Q: What does r2SCAN-D4/SMD//B3LYP-D4 give for the aqueous cleavage of the Mo-O bond of MoO2(OH)-OMoO2OH (a cluster model of MoO3) by water (helped by NH3) (3 further explicit waters, etchant at 1 mol/L, hydrolysis) (remark: this method missed its lab check; the change with temperature is unreliable; the metal has fewer neighbors than in many solids, so may react far more easily than its film; the metal may hold too few waters; ωB97M-V's barriers on metals are below measured ones; forms with a further bridge, which can be much lower, were left out)?
A: The log10 of the Eyring rate per bond in s⁻¹ (80 °C, 1 mol/L of etchant) is 8.0.

Task: estimate the HSE06 result for manganese incorporated on the silicon sublattice in 4H-SiC (at the 2a Wyckoff position with 4 C nearest neighbours, average distance 1.88 Å) (remark: less sure for a partly filled d or f shell; the host's gap may be too narrow; this method missed its lab check).
Answer: transition level above valence band (+1/0) 1.05 eV, transition level below conduction band (+1/0) 2.09 eV, transition level above valence band (0/-1) 1.50 eV, transition level below conduction band (0/-1) 1.64 eV, transition level above valence band (-1/-2) 2.11 eV and transition level below conduction band (-1/-2) 1.03 eV

Task: estimate the rev-vdW-DF2 result for Mo(CH3C(CH2)(CH3)N) adsorbed on Mo(321).
Answer: longest C-C bond length within the adsorbate 1.55 Å and C-N bond length within the adsorbate 1.48 Å

Task: estimate the RPBE result for B on Si's site next to a vacancy of Si in NiSi2 (space group Fm-3m) (in the lowest form on its migration path) (remark: not checked against measurements).
Answer: relaxation volume -20.2 Å³

Task: estimate the ωB97X-D3(BJ) result for gaseous SnHEt2⁺ (singlet, cation of: diethylhydridotin).
Answer: Hirshfeld charge on the Sn atom 0.83 e, Hirshfeld charge on the lone H on the central Sn -0.03 e and Hirshfeld charge on each ethyl ligand 0.10 e

Q: What does r2SCAN+rVV10 give for ZrO2 (polar orthorhombic Pca2₁) doped with Sc on 6.25% of the cation sublattice and charge-balanced by vacancies on 1.56% of O sites (+2% biaxially strained (001) film, disorder represented by a single Zr30Sc2O63 SQS, concerted polarization flip along the tetragonal pathway) (remark: the tetragonal structure is no minimum here, so the path may pass by others)?
A: The volume per cation site (at the transition state) is 34.87 Å³ and the calculated band gap (at the transition state) is 4.20 eV.

Task: estimate the B2GP-PLYP-D3(BJ)//ωB97X-D3(BJ) result for gaseous SnH3(NHtBu) (name: (tert-butylamido)trihydridotin) (remark: not checked against measurements; the ion is at best metastable).
Answer: adiabatic electron affinity -0.34 eV and anion vertical detachment energy 1.07 eV

Q: What does HSE06 give for polar o-ZrO2 co-doped on the cation sublattice with Y (6.25%) and Nb (6.25%) (mechanically free, single Zr28Y2Nb2O64 SQS, monodomain, long axis as 1, polarization as 3, sign of P taken from the fluorite reference) (remark: not checked against measurements)?
A: The elastic constant C44 is 86 GPa, the elastic constant C55 is 77 GPa and the elastic constant C66 is 116 GPa.

Task: estimate the ωB97X-D3(BJ) result for gaseous ReMe4⁺ (triplet, cation of: tetramethylrhenium).
Answer: Re-C distance (center to ligand) 2.018 Å, smallest C-Re-C angle 109 degrees and largest C-Re-C angle 110 degrees

Q: What does r2SCAN+rVV10 give for Al0.67Sc0.33N:Ge with compensating cation vacancies, layered hexagonal with the layers fixed flat, cation-site fractions 6.25% Ge and 2.08% vacant (0 GPa, Al28Sc16Ge3N48 quasirandom supercell, single configuration)?
A: The effective coordination number of Al is 4.5, the mean bond length of Al is 1.973 Å, the effective coordination number of Sc is 4.8, the mean bond length of Sc is 2.106 Å, the effective coordination number of Ge is 4.1 and the mean bond length of Ge is 1.921 Å.

Q: What does r2SCAN+rVV10 give for an isolated Cu adatom on Ru(0001) whose top layer contains Cr at a fraction of 1/4 (remark: this method missed its lab check on metal adatoms; the added element's arrangement is assumed)?
A: The adsorption energy from the free atom (negative if bound) is -3.673 eV.

Task: estimate the DD-RSH-CAM result for titanium incorporated on the hafnium sublattice in HfO2 (space group #29).
Answer: distance from the Ti atom to its nearest neighbour, O (charge -2) 2.15 Å and displacement of the Ti atom from the lattice site (charge -2) 0.05 Å

Task: estimate the PBEsol + a Boltzmann size-effect model result for β-ZrSi (space group #63) (single-crystalline, specularity parameter p = 0, average over crystal orientations) (remark: not checked against measurements; its bulk resistivity comes from a calculation that missed its lab check).
Answer: thin-film resistivity at 295 K (5 nm thick) 33.1 μΩ cm, thin-film resistivity at 295 K (10 nm thick) 23.2 μΩ cm, thin-film resistivity at 295 K (20 nm thick) 17.6 μΩ cm and thin-film resistivity at 295 K (50 nm thick) 14.0 μΩ cm

Task: estimate the rev-vdW-DF2 on r2SCAN+rVV10 geometries result for a single Hf adatom on suspended graphene with a six-atom vacancy formed by removing one hexagonal ring (remark: the same calculation in r2SCAN+rVV10 missed its lab check).
Answer: binding energy (at its deepest site, against the free atom, positive if bound) 11.04 eV and energy relative to an adatom on the pristine sheet (at its deepest site) -9.42 eV

Task: estimate the r2SCAN+rVV10 result for the reaction H* + H* → H2(g) (recombinative desorption; both atoms leave one Si atom) with both atoms from the first of two neighbouring top atoms that aren't dimerised (SiH-H and SiH-H) on H-covered Ge(001)-2×1, with its top layer of Si (2.56 nm² cell) (remark: not checked against measurements).
Answer: reaction energy (to the separated products) 1.77 eV, reaction energy (to the adsorbed products, before desorption) 1.72 eV and desorption energy of the gaseous product 0.05 eV

Task: estimate the ωB97M-V//ωB97X-D3(BJ) result for gaseous VCl3I (name: trichloroiodovanadium) (remark: not checked against measurements; unsure, as CCSD(T) disagrees; probably a little low, as the bonds to iodine come out too short).
Answer: vertical electron affinity 3.82 eV and anion vertical detachment energy 4.64 eV

Q: What does ωB97X-D3(BJ) give for gaseous SiF3(NHtBu)⁻ (doublet, anion of: (tert-butylamino)trifluorosilane) (remark: the ion is at best metastable)?
A: The Hirshfeld charge on the Si atom is 0.19 e, the least positive Hirshfeld charge on one F atom is -0.31 e, the most positive Hirshfeld charge on one F atom is -0.28 e, the Hirshfeld charge on the tert-butylamido ligand is -0.31 e, the Hirshfeld spin population on the Si atom is 0.71 and the lowest Hirshfeld spin population on one F atom is 0.03.

Task: estimate the RPBE on rescaled rev-vdW-DF2 geometries result for the RhAl(110) slab with one Mg atom substituted at the Rh site 4.3 Å below its Al/Rh-terminated surface (remark: the same calculation in rev-vdW-DF2 missed its lab check on pure metals).
Answer: substitution energy (Mg taken from solid Mg, Rh returned to solid Rh) 2.67 eV

Task: estimate the LDA result for perovskite SrHfO3 with 1 Mg and 2 Nb both substituting for Hf per 8 formula units (stress-free P-1 structure, most stable ordering found, pseudocubic frame with a ≤ b ≤ c) (remark: not checked against measurements).
Answer: lattice constant a 4.001 Å, lattice constant b 4.001 Å, lattice constant c 4.010 Å, volume per formula unit 64.20 Å³, mean bond angle at the anions that join octahedra 157.7 degrees and largest deviation of a cell angle from 90° 0.3 degrees

Q: What does r2SCAN-D4//PBE0-D3(BJ) give for the gas-phase reaction ZrCp2(NMe2)2 → ZrCp2(NMe2) + NMe2 (remark: not checked against measurements)?
A: The bond dissociation enthalpy at 298 K is 265.4 kJ/mol.

Task: estimate the CCSD(T)//PBE0-D3(BJ) result for the gas-phase reaction Ir(MeCp)(chd) + H2O → Ir(OH)(chd) + MeCpH (chd: 1,3-cyclohexadiene) (remark: not checked against measurements).
Answer: reaction enthalpy at 298 K 191.2 kJ/mol

Q: What does one-shot HSE06 on r2SCAN+rVV10 orbitals and geometries give for a freestanding (011)-oriented Hf0.5Zr0.5O2 thin film 10 cation layers thick, cut from the ferroelectric orthorhombic Pca2_1 phase ([001] polar axis, Hf and Zr on alternating atomic planes, pristine surfaces) (remark: not checked against measurements; it may have no barrier to the lower form; only metastable; the k-mesh can miss a band edge)?
A: The ionisation energy (polarization's positive face) is 4.68 eV, the ionisation energy (polarization's negative face) is 7.14 eV, the electron affinity (polarization's positive face) is 1.37 eV, the electron affinity (polarization's negative face) is 3.83 eV and the calculated band gap (counting any surface states) is 3.31 eV.

Task: estimate the harmonic transition-state theory on RPBE//rev-vdW-DF2 result for the reaction Si2H6* → SiH3SiH2* + H* on Si-terminated CoSi2(111) precovered with 5.4 SiCl per nm² (1.12 nm² surface supercell).
Answer: log10 of the backward rate constant in s⁻¹ (300 °C, per site at unit coverages) 3.2 and log10 of the reaction probability per collision from the gas (300 °C, if the layer doesn't block it) -14.1

Q: What does PBE0-D3(BJ)//ωB97X-D3(BJ) give for the gas-phase dissociative ionization e⁻ + BMe(OtBu) → BMe + OtBu⁺ (rearranged) + 2 e⁻ (remark: not checked against measurements)?
A: The thermochemical threshold energy at 0 K is 10.80 eV.

Task: estimate the ωB97M-V/SMD//B3LYP-D4 with no outer waters result for [Co(OH)2(H2O)4]⁰(aq) (octahedral, S = 3/2).
Answer: intrinsic atomic orbital charge on Co 1.38 e, mean intrinsic atomic orbital charge per water ligand 0.05 e, mean intrinsic atomic orbital charge per hydroxide ligand -0.80 e, intrinsic atomic orbital charge on the most positive H 0.422 e and spin population on Co 2.78

Q: What does B2GP-PLYP-D3(BJ)//ωB97X-D3(BJ) give for the gas-phase ion-pair formation e⁻ + Mg(NH2)(OtBu) → Mg(OtBu)⁺ (rearranged) + NH2⁻ + e⁻ (remark: not checked against measurements)?
A: The thermochemical threshold energy at 0 K is 9.97 eV.

Q: What does ωB97M-V//ωB97X-D3(BJ) give for gaseous GeCl2(NH2)2 (name: diaminodichlorogermane) (remark: not checked against measurements)?
A: The vertical ionization energy is 10.51 eV, the adiabatic ionization energy is 9.51 eV, the adiabatic electron affinity is 0.94 eV and the anion vertical detachment energy is 2.85 eV.

Task: estimate the r2SCAN result for an H atom (neighbours Zn at 1.86 Å (which has 3 O), In at 1.89 Å (5 O); nearest O at 2.38 and 2.48 Å) at an O vacancy holding one H (charge -1; as H on metal; the missing O was bonded to 1 In, 1 Ga and 2 Zn; nearest metals Zn at 1.4 Å, Ga at 1.6 Å, Zn at 2.3 Å, In at 2.4 Å and Ga at 3.4 Å) in amorphous InGaZnO_x (In/Ga/Zn molar ratio 1/3/2) (remark: such values missed their lab check, which had only other elements; a learned potential made the glass; it may ionize in a larger cell; metals trap two of the electrons, and in HSE06 such forms are almost never as stable as charge +1).
Answer: quadrupole coupling C_Q of ²H 0.042 MHz and field-gradient asymmetry η 0.15

Q: What does PBEsol on rescaled r2SCAN geometries give for the pair of off-center substitutional O atoms on Ni sites in NiAl (space group #221) (CsCl-type host, 108 lattice sites per supercell, O atoms separated by 2.52 Å and their sites by 4.05 Å, 2 host atoms adjacent to both, each O surrounded by 4 Al and 1 Ni) (remark: not checked against measurements; may include binding to the vacancy beside O; the interaction reaches far, so further shells and periodic images may matter)?
A: The binding energy (positive if they attract) is 0.415 eV.

Q: What does ωB97M-V//r2SCAN+rVV10 give for tetrakis(tert-butoxo)hafnium adsorbed on AlN(0001) with 3/4 ML NH2 and 1/4 ML NH3 on the top-layer Al atoms (1.00 nm² surface unit cell) (remark: not checked against measurements; crowded by its periodic images; the polar slab has an unscreened field)?
A: The molecular adsorption energy (negative if bound) is -1.26 eV.

Task: estimate the r2SCAN+rVV10 result for Yb-doped m-Hf0.5Zr0.5O2 (P21/c), 18.8 cat% Yb, with 4.69% compensating O vacancies (0 GPa, Hf13Zr13Yb6O61 quasirandom supercell, single configuration) (remark: not checked against measurements; the polar phase is strongly distorted; the monoclinic phase is strongly distorted).
Answer: energy relative to the polar Pca21 phase -12.2 meV per formula unit

Task: estimate the r2SCAN result for an O atom (bonded to 2 In, 1 Ga and 1 Zn; to 1 In, 1 Ga and 1 Zn without the defect; 2.44 Å from the defect) at interstitial H (charge -1; as H on metal; nearest metals In at 1.9 Å, Ga at 2.0 Å, Ga at 2.1 Å, Ga at 2.8 Å and Zn at 3.4 Å) in amorphous In-Ga-Zn oxide (In:Ga:Zn = 4:2:3) (remark: not checked against measurements; a learned potential made the glass; usually not the lowest form at this charge; without the cell's charged background, about 0.2 eV higher per unit of positive charge; with the core hole its sign may differ).
Answer: initial-state O 1s binding-energy shift (relative to its element's mean in the defect-free film) 0.10 eV and initial-state O 1s binding-energy shift (relative to the same atom without the defect) -0.15 eV